Computed values

*CH$_{3}$CH$_{2}$CH$_{2}$ → *CH$_{3}$CHCH$_{2}$ + *H over Rh(100) was studied in harmonic transition-state theory on r2SCAN+rVV10//rev-vdW-DF2 (remark: the same calculation in rev-vdW-DF2 missed its lab check on barriers), where its 200 °C forward rate constant, log10(k/s⁻¹) equals 10.7, its 300 °C forward rate constant, log10(k/s⁻¹) equals 11.1, its 400 °C forward rate constant, log10(k/s⁻¹) equals 11.3 and its 300 °C reverse rate constant per site at unit coverages, log10(k/s⁻¹) equals 5.3.
a monolayer of Ga$_{2}$SeTe$_{2}$ adopting the α-In$_{2}$Se$_{3}$ structure, layer sequence Te–Ga–Te–Ga–Se from top to bottom (the polar form is the one with its fourfold metal below, lowest form kept from a search in a 2×2 cell, on the polar form's lattice, space group P1) was studied in r2SCAN+rVV10 (remark: not checked against measurements; rough, as the gap is nearly or fully closed; the polar form is unstable; only roughly relaxed, and may have returned to the polar or another known form), where its magnitude of the potential step across it equals 0.18 V and its out-of-plane distance Δz between the two surface atomic planes equals 8.40 Å.